Task: estimate the r2SCAN+U shifted to the HSE06 gap result for Mo2InCaO8 [I-4, #82].
Answer: refractive index at long wavelengths 2.33, electronic permittivity 5.41, refractive index at 589 nm 2.25, birefringence at long wavelengths 0.136, birefringence at 589 nm 0.726 and onset of direct absorption at 1 per μm 1.81 eV

Task: estimate the r2SCAN+rVV10 shifted to the HSE06 gap result for cubic cesium zirconium iodide.
Answer: refractive index at long wavelengths 2.13, electronic permittivity 4.54, refractive index at 589 nm 2.32, onset of direct absorption at 1 per μm 2.77 eV, calculated onset above band gap 0.17 eV and onset of direct absorption at 10 per μm 2.95 eV

Q: What does r2SCAN shifted to the HSE06 gap + SOC give for BiAgCa2Se4 [P2/m, #10]?
A: The refractive index at long wavelengths is 2.99, the electronic permittivity is 8.93, the refractive index at 589 nm is 3.38, the birefringence at long wavelengths is 0.185, the birefringence at 589 nm is 0.338 and the onset of direct absorption at 1 per μm is 1.19 eV.

Q: What does r2SCAN+U shifted to the HSE06 gap give for Ni5VP6O24 [R3, #146]?
A: The refractive index at long wavelengths is 2.66, the electronic permittivity is 7.06, the refractive index at 589 nm is 1.86, the birefringence at long wavelengths is 0.246, the birefringence at 589 nm is 0.160 and the onset of direct absorption at 1 per μm is 0.85 eV.

Task: estimate the r2SCAN shifted to the HSE06 gap + SOC result for Cs3TlNp2O9 [P-3m1].
Answer: refractive index at long wavelengths 2.23, electronic permittivity 4.95, refractive index at 589 nm 2.44, birefringence at long wavelengths 0.009, birefringence at 589 nm 0.074 and onset of direct absorption at 1 per μm 2.13 eV

Task: estimate the r2SCAN+rVV10 shifted to the HSE06 gap result for C8H24N6NiO4 [P-1].
Answer: refractive index at long wavelengths 1.62, electronic permittivity 2.62, refractive index at 589 nm 1.64, birefringence at long wavelengths 0.130, birefringence at 589 nm 0.139 and Abbe number 44

Task: estimate the r2SCAN+rVV10 shifted to the HSE06 gap result for Li2HfB2O6 [P-3, #147].
Answer: refractive index at long wavelengths 1.70, electronic permittivity 2.88, refractive index at 589 nm 1.72, birefringence at long wavelengths 0.059, birefringence at 589 nm 0.061 and Abbe number 59

Task: estimate the r2SCAN shifted to the HSE06 gap result for GaBiAg2S4 [Pmn2_1, #31].
Answer: refractive index at long wavelengths 2.65, electronic permittivity 7.04, refractive index at 589 nm 2.96, birefringence at long wavelengths 0.336, birefringence at 589 nm 0.550 and onset of direct absorption at 1 per μm 2.37 eV

Q: What does r2SCAN+rVV10 shifted to the HSE06 gap give for AuCsBr2F [I4/mmm, #139]?
A: The refractive index at long wavelengths is 4.97, the electronic permittivity is 24.7, the birefringence at long wavelengths is 4.133, the birefringence at 589 nm is 1.117, the onset of direct absorption at 1 per μm is 0.45 eV and the calculated onset above band gap is 0.02 eV.

Q: What does r2SCAN shifted to the HSE06 gap give for CdZnS2 [Cm]?
A: The refractive index at long wavelengths is 2.30, the electronic permittivity is 5.27, the refractive index at 589 nm is 2.43, the birefringence at long wavelengths is 0.022, the birefringence at 589 nm is 0.022 and the onset of direct absorption at 1 per μm is 2.61 eV.

Q: What does r2SCAN+U shifted to the HSE06 gap give for CoFeGe2O6 [C2/c]?
A: The refractive index at long wavelengths is 1.94, the electronic permittivity is 3.75, the refractive index at 589 nm is 1.99, the birefringence at long wavelengths is 0.054, the birefringence at 589 nm is 0.066 and the onset of direct absorption at 1 per μm is 2.70 eV.

Q: What does r2SCAN shifted to the HSE06 gap give for CoCaRbH6 [F-43m, #216]?
A: The refractive index at long wavelengths is 1.81, the electronic permittivity is 3.27, the refractive index at 589 nm is 1.84, the Abbe number is 33, the onset of direct absorption at 1 per μm is 4.49 eV and the calculated onset above band gap is 0.21 eV.

Task: estimate the r2SCAN+U+rVV10 shifted to the HSE06 gap result for MnPbTlBr5 [C2/c, #15].
Answer: refractive index at long wavelengths 2.01, electronic permittivity 4.04, refractive index at 589 nm 2.09, birefringence at long wavelengths 0.053, birefringence at 589 nm 0.060 and Abbe number 18

Task: estimate the r2SCAN+rVV10 shifted to the HSE06 gap result for SnCdAg2Br6 [R3, #146].
Answer: refractive index at long wavelengths 2.21, electronic permittivity 4.88, refractive index at 589 nm 2.33, birefringence at long wavelengths 0.006, birefringence at 589 nm 0.010 and Abbe number 12

Task: estimate the r2SCAN shifted to the HSE06 gap result for Tl6Si2O7 [P-3, #147].
Answer: refractive index at long wavelengths 2.12, electronic permittivity 4.51, refractive index at 589 nm 2.26, birefringence at long wavelengths 0.005, birefringence at 589 nm 0.010 and onset of direct absorption at 1 per μm 3.00 eV

Task: estimate the r2SCAN shifted to the HSE06 gap result for Sr3CaTc2N6 [P-3m1].
Answer: refractive index at long wavelengths 2.36, electronic permittivity 5.58, refractive index at 589 nm 2.54, birefringence at long wavelengths 0.202, birefringence at 589 nm 0.195 and onset of direct absorption at 1 per μm 2.42 eV